According to r2SCAN+rVV10//rev-vdW-DF2, CHCCCH adsorbed on Si-terminated IrSi(011) (axes b < a < c) (remark: the same calculation in rev-vdW-DF2 missed its lab check) has a surface binding energy of the adsorbate, Eb (negative if bound) of -3.50 eV and a formation energy referenced to gas-phase CH4 and H2 of 6.23 eV.

According to rev-vdW-DF2//r2SCAN+rVV10, ClF3/α-quartz SiO2(0001), geminal silanol density 9.7 nm⁻² (coverage 0.70 per nm², intact) (remark: the same calculation in r2SCAN+rVV10 missed its lab check) has an adsorption energy, negative when adsorption is favourable of -0.50 eV.

According to optB88-vdW//rev-vdW-DF2, PF3 on the Al-terminated (100) surface of RuAl (remark: the same calculation in rev-vdW-DF2 missed its lab check; an adsorbate has partly split; some starts fell apart, so it may be short-lived) has a surface binding energy of the adsorbate, Eb (negative if bound) of -1.93 eV and a formation energy w.r.t. HF(g) + PH3(g) + H2(g) of -3.47 eV.

At the ωB97M-V//r2SCAN+rVV10 level, N2H4 adsorbed on a free monolayer of MoS2 (coverage 0.72 per nm², intact) (remark: not checked against measurements) shows an adsorption energy, negative when adsorption is favourable of -0.28 eV.

At the RPBE//rev-vdW-DF2 level, SiH2Cl2 on the Si-terminated (111) surface of NiSi2 (remark: the same calculation in rev-vdW-DF2 missed its lab check) shows a surface binding energy of the adsorbate, Eb (negative if bound) of 0.19 eV and a formation energy w.r.t. HCl(g) + SiH4(g) + H2(g) of -1.23 eV.

At the r2SCAN+rVV10//rev-vdW-DF2 level, Si3H8 on the Sc/Si-terminated ScSi(010) surface (c < a < b setting) (remark: the same calculation in rev-vdW-DF2 missed its lab check; some starts fell apart, so it may be short-lived) shows a surface binding energy of the adsorbate, Eb (negative if bound) of -2.36 eV and a formation energy referenced to gas-phase SiH4 and H2 of -2.18 eV.

According to RPA+rSE@PBEsol//r2SCAN+rVV10, H2O adsorbed on Si(100)-(2×1), with one NH2 and one H on each dimer, and every NH2 on the same side of the row (coverage 0.85 per nm², intact) (remark: not checked against measurements) has an adsorption energy, negative when adsorption is favourable of -0.55 eV.

According to ωB97M-V//r2SCAN+rVV10, MoO2Cl2(ads) on bare monoclinic-phase ZrO2(-111) (coverage 0.75 per nm², intact) (remark: not checked against measurements; at best metastable, as a reacted form is lower in r2SCAN+rVV10) has an adsorption energy, negative when adsorption is favourable of -3.05 eV.

According to RPBE-D3//r2SCAN+rVV10, EtI adsorbed on hydroxylated monoclinic HfO2(-111), with 2.3 terminal OH and 2.3 bridging OH per nm² (coverage 0.76 per nm², intact) (remark: not checked against measurements) has an adsorption energy, negative when adsorption is favourable of -0.72 eV.

At the optB88-vdW//rev-vdW-DF2 level, SiH4 on Mo(110) with 8.0 preadsorbed O atoms per nm² (1.12 nm² cell) (remark: the same calculation in rev-vdW-DF2 missed its lab check on clean surfaces; the layer rearranges into a higher form than its reference, and a lower one may exist; an adsorbed state may be short-lived; it may split as it lands) shows a surface binding energy of the adsorbate, Eb (negative if bound) of -1.70 eV and a change in adsorbate binding energy from the clean surface (positive = weakened, negative = strengthened) of 0.57 eV.

According to RPBE-D3//r2SCAN+rVV10, SiH3(NMe2) adsorbed on bare β-Ga2O3(010) (coverage 0.73 per nm², intact) (remark: not checked against measurements; the surface is metastable, as it has a lower form; at best metastable, as a reacted form is lower in r2SCAN+rVV10) has an adsorption energy, negative when adsorption is favourable of -1.94 eV.

At the ωB97M-V//r2SCAN+rVV10 level, MeOH adsorbed on GaN(0001), with NH2 on three in four of the top Ga atoms and NH3 on the rest (coverage 0.95 per nm², intact) (remark: not checked against measurements; the slab has an unscreened polarization field) shows an adsorption energy, negative when adsorption is favourable of -0.40 eV.